Calculated properties

| compound | case | method | remark | result |
|---|---|---|---|---|
| the reaction C2H5* → C2H4* + H* on Al-terminated θ-CuAl2(001) precovered with 10.9 O per nm² | 1.46 nm² cell | RPBE//rev-vdW-DF2 | the surface itself rearranges; the layer rearranges into a higher form than its reference, and a lower one may exist; the layer has a lower arrangement that the search missed; may include a further rebuilding of the surface | reverse activation barrier from the separately adsorbed products 0.13 eV |
| dissociation of adsorbed CN into C and N adatoms on Rh(111) with 4.0 preadsorbed C atoms per nm² | simulation cell of 1.01 nm² in the surface plane | rev-vdW-DF2 | this method missed its lab check on clean surfaces' barriers | reverse activation barrier from the separately adsorbed products 1.55 eV; energy of the transition state less that on the clean surface, both relative to the gas 0.80 eV |
| H-H bond scission in adsorbed H2 to give 2 H* on Mo(110) precovered by 10.7 O nm⁻² | simulation cell of 1.12 nm² in the surface plane | r²SCAN+rVV10//rev-vdW-DF2 | the same calculation in rev-vdW-DF2 missed its lab check on clean surfaces' barriers; the layer rearranges into a lower form than its reference; the layer has a lower arrangement that the search missed | reverse activation barrier from the separately adsorbed products 0.91 eV |
| dissociation of adsorbed Co(CH2CHCH2)(CO)3 into adsorbed Co(CH2CHCH)(CO)3 and H on Co/Si-terminated CoSi(100) at a preadsorbed Si coverage of 14.1 nm⁻² | simulation cell of 1.56 nm² in the surface plane | RPBE//rev-vdW-DF2 | the surface itself rearranges; an adsorbed state may be short-lived | reverse activation barrier from the separately adsorbed products 0.70 eV |